Simulation summary

| Crystal | Symmetry | Case | Method | Remark | Substitution energy E_sub [eV] |
|---|---|---|---|---|---|
| Cu2HgSnTe4 | I-42m | Ni substituting for Hg, 1 in 4 | PBEsol | doubtful | 0.4 |
| Al3Hf2Rh | R-3m | Au substitutional on Rh, 1/4 substitution | r2SCAN | - | 0.9 |
| Hg2Zn3S4Se | Cm | Sb substituting for S (site 3 of 4), 1 in 20 | PET-MAD-S 1.6 (machine-learned potential) | - | 2.2 |
| hcp cobalt | P63/mmc | Be substitutional, 1/36 substitution | PBEsol | - | -0.2 |
| Ag5Pt | P-6m2 | Au substitutional on Ag (site 2 of 3), 1/20 substitution | optB88-vdW | doubtful: it includes the strain energy of another functional's geometry | -0.2 |
| Nb2C | P-3m1 | Mn substituting for Nb, 1 in 18 | r2SCAN | - | 1.3 |
| Y5Ge3 | P63/mcm | Ag substituting for Ge, 1 in 12 | MACE-MPA-0 (machine-learned potential) | - | 2.0 |
| Al2Ga3P3Sb2 | Cm | Ge substitutional on P (site 2 of 2), 1/9 substitution | GAM | doubtful: it includes the strain energy of another functional's geometry | 1.4 |
| P2RhRuSr | I-4m2 | K substitutional on Sr, 1/5 substitution | HSE06 | doubtful: it includes the strain energy of another functional's geometry | 1.3 |
| MnRh2Ti3 | P4/mmm | W substitutional on Ti (14-fold site), 1/12 substitution | PBEsol | - | 1.5 |
| AuBaSc | P4/nmm | Zr substitutional on Sc, 1/8 substitution | PBEsol | - | 0.5 |
| palladium silicide | P31m | Rh substitutional on Pd (4-fold site), 1/18 substitution | r2SCAN | - | -0.2 |
| In3SbS6 | P21/m | Pb substituting for Sb, 1 in 4 | optB88-vdW | doubtful: it includes the strain energy of another functional's geometry | 0.2 |
| ScMn4Al8 | C2/m | Zn substituting for Al (12-fold site), 1 in 16 | r2SCAN+SOC | - | 0.7 |
| scandium(III) sulfide | Fddd | As substitutional on S (site 1 of 2), 1/24 substitution | r2SCAN | - | 3.2 |
| beta-bismuth niobate | - | Si substitutional on O (site 6 of 8), 1/16 substitution | SevenNet-l3i5 (machine-learned potential) | - | 5.0 |
| CdFr2Se2 | Ibam | Al substitutional on Cd, 1/6 substitution | HSE06 | - | 0.5 |
| GeSn2Te4 | P-1 | Sb substitutional on Sn, 1/10 substitution | SOGGA | doubtful: it includes the strain energy of another functional's geometry | 0.4 |
| Hf3Ni2Si4 | C2/m | Al substitutional on Si (3-fold site), 1/12 substitution | PET-OMat-S (machine-learned potential) | - | 0.6 |
| strontium orthogermanate | P21/c | Bi substitutional on Sr (8-fold site), 1/8 substitution | MACE-MPA-0+D3(BJ) (machine-learned potential) | - | 5.2 |
| Li4O5Te | P-1 | Pb substitutional on Li (site 2 of 5), 1/16 substitution | r2SCAN | doubtful | 5.5 |
| Y4ScAs5 | I4/m | Ca substituting for Sc, 1 in 4 | HSE06 | - | 0.9 |
| GeSi5Sn6 | Pm | Al substitutional on Sn (site 3 of 6), 1/12 substitution | HSE06 | doubtful: it includes the strain energy of another functional's geometry | 0.2 |
| Al4GaInSb6 | Pm | Tl substitutional on In, 1/4 substitution | MACE-MPA-0+D3(BJ) (machine-learned potential) | - | 0.5 |